Computed values

rutile GeO2 (P42/mnm), As on Ge's site next to Si on Ge's site, charge 0, spin 1/2, about C2v symmetry, nucleus: O with 2 Ge at 1.86 to 1.88 Å and 1 As at 1.95 Å, 1.95 Å from the atom with the most spin, mean of 2 alike by HSE06 (remark: this charge is never the stable one) → isotropic ¹⁷O HFCC -116 MHz, anisotropic ¹⁷O hyperfine coupling constant b (A∥ = a + 2b) -11.3 MHz, ¹⁷O nuclear quadrupole coupling e²Qq/h 8.15 MHz, EFG asymmetry parameter η 0.19, ∫(ρ↑ − ρ↓) dV over the atom's Voronoi cell 0.073 electrons, atomic s spin population ρs (PAW sphere) 0.013 electrons
alpha-quartz silica (P3221), Zr(Si)–N(O) complex, charge +2, spin 1/2, about C1 symmetry, nucleus: O with 1 N at 1.32 Å, 1 Si at 1.74 Å and 1 Zr at 2.89 Å, 1.32 Å from the atom with the most spin by DD-PBE0 on HSE06 geometries → isotropic ¹⁷O HFCC -43.4 MHz, anisotropic ¹⁷O hyperfine coupling constant b (A∥ = a + 2b) -51.8 MHz, ¹⁷O nuclear quadrupole coupling e²Qq/h -13.1 MHz, ∫(ρ↑ − ρ↓) dV over the atom's Voronoi cell 0.273 electrons
ordered Hf0.5Zr0.5O2 (Pc), Ag(Hf), polar orthorhombic phase, Hf and Zr in alternate (001) planes, charge -2, spin 1/2, about C1 symmetry, nucleus: O with 2 Zr at 2.12 to 2.19 Å, 1 Hf at 2.19 Å and 1 Ag at 2.21 Å, 2.21 Å from the atom with the most spin by r2SCAN on HSE06 geometries (remark: in a test radical the isotropic part was over 25% off the all-electron value) → isotropic ¹⁷O HFCC -46.3 MHz, anisotropic ¹⁷O hyperfine coupling constant b (A∥ = a + 2b) -16.0 MHz
theta-aluminum oxide (C2/m), V(O)–Ga(Al) complex, charge -1, spin 1/2, on the Al site with 4 O at a mean 1.77 Å and the O site with 3 Al at a mean 1.79 Å, about C1 symmetry, nucleus: O with 4 Al at 1.79 to 2.03 Å, 2.03 Å from the atom with the most spin by DD-PBE0 on HSE06 geometries → isotropic ¹⁷O HFCC -63.1 MHz, anisotropic ¹⁷O hyperfine coupling constant b (A∥ = a + 2b) -5.65 MHz, ¹⁷O nuclear quadrupole coupling e²Qq/h -1.30 MHz, ∫(ρ↑ − ρ↓) dV over the atom's Voronoi cell 0.053 electrons
monoclinic hafnia (P21/c), Si(Hf)–Si(Hf) complex, charge +1, spin 1/2, about C1 symmetry, nucleus: O with 3 Hf at 2.07 to 2.17 Å and 1 O at 2.13 Å, 2.13 Å from the atom with the most spin by HSE06 → isotropic ¹⁷O HFCC -75.4 MHz, anisotropic ¹⁷O hyperfine coupling constant b (A∥ = a + 2b) -73.0 MHz, ¹⁷O nuclear quadrupole coupling e²Qq/h -6.13 MHz, EFG asymmetry parameter η 0.05, ∫(ρ↑ − ρ↓) dV over the atom's Voronoi cell 0.445 electrons, atomic s spin population ρs (PAW sphere) 0.012 electrons
rutile SnO2 (P42/mnm), Y on Sn's site, charge 0, spin 1/2, about Cs symmetry, nucleus: O with 2 Sn at 2.14 to 2.15 Å and 1 Y at 2.38 Å, with the most spin by PBEsol on HSE06 geometries → isotropic ¹⁷O HFCC -15.4 MHz, anisotropic ¹⁷O hyperfine coupling constant b (A∥ = a + 2b) -59.9 MHz, ¹⁷O nuclear quadrupole coupling e²Qq/h -3.46 MHz, ∫(ρ↑ − ρ↓) dV over the atom's Voronoi cell 0.420 electrons
m-zirconium dioxide, Si(Zr)–N(O) complex, charge 0, spin 1/2, on the O site with 4 Zr at a mean 2.21 Å, about C1 symmetry, nucleus: O with 3 Zr at 2.04 to 2.12 Å, 2.64 Å from the atom with the most spin by HSE06 (remark: this charge is never the stable one) → isotropic ¹⁷O HFCC -3.04 MHz, anisotropic ¹⁷O hyperfine coupling constant b (A∥ = a + 2b) -1.86 MHz, ¹⁷O nuclear quadrupole coupling e²Qq/h -1.16 MHz, EFG asymmetry parameter η 0.61, ∫(ρ↑ − ρ↓) dV over the atom's Voronoi cell 0.009 electrons, integrated p spin density inside the atomic PAW sphere 0.008 electrons
hexagonal lanthana, Ni(La), charge -2, spin 1/2, about C1 symmetry, nucleus: O with 1 Ni at 1.94 Å and 3 La at 2.37 to 2.43 Å, 1.94 Å from the atom with the most spin, mean of 2 alike by PBEsol on HSE06 geometries → isotropic ¹⁷O HFCC -4.01 MHz, anisotropic ¹⁷O hyperfine coupling constant b (A∥ = a + 2b) -4.73 MHz, ¹⁷O nuclear quadrupole coupling e²Qq/h -2.93 MHz, ∫(ρ↑ − ρ↓) dV over the atom's Voronoi cell 0.024 electrons
B1 magnesium oxide, Zr(Mg), charge +1, spin 1/2, about D4h symmetry, nucleus: O with 6 Mg at 2.07 to 2.11 Å, 4.71 Å from the atom with the most spin, mean of 8 alike by DD-PBE0 on HSE06 geometries → isotropic ¹⁷O HFCC -0.97 MHz, anisotropic ¹⁷O hyperfine coupling constant b (A∥ = a + 2b) -0.20 MHz, ¹⁷O nuclear quadrupole coupling e²Qq/h 0.16 MHz, ∫(ρ↑ − ρ↓) dV over the atom's Voronoi cell 0.001 electrons
hafnium silicate (I41/amd), Mn(Hf), charge +1, spin 2, about Cs symmetry, nucleus: O with 1 Si at 1.66 Å and 1 Hf at 2.16 Å, 2.92 Å from the atom with the most spin by DD-PBE0 on HSE06 geometries (remark: the ground state is unsure) → isotropic ¹⁷O HFCC -12.8 MHz, anisotropic ¹⁷O hyperfine coupling constant b (A∥ = a + 2b) -29.5 MHz, ¹⁷O nuclear quadrupole coupling e²Qq/h -13.0 MHz, ∫(ρ↑ − ρ↓) dV over the atom's Voronoi cell 0.753 electrons
rutile titanium dioxide (P42/mnm), Ni(Ti), charge +2, spin 1, about Cs symmetry, nucleus: O with 3 Ti at 1.93 to 2.04 Å, 2.75 Å from the atom with the most spin by PBEsol on HSE06 geometries (remark: a lower, rearranged state exists; the ground state is unsure; not a gapped ground state in this method) → isotropic ¹⁷O HFCC -3.88 MHz, anisotropic ¹⁷O hyperfine coupling constant b (A∥ = a + 2b) 2.77 MHz, ¹⁷O nuclear quadrupole coupling e²Qq/h -1.35 MHz, ∫(ρ↑ − ρ↓) dV over the atom's Voronoi cell 0.065 electrons